Calculated properties

PBE+D3(BJ) predicts that the (112̄0) surface of Mg₂N₂Sr in P3̄m1 (d_slab = 7.3 Å) has a valence band maximum below the vacuum level of 2.75 eV.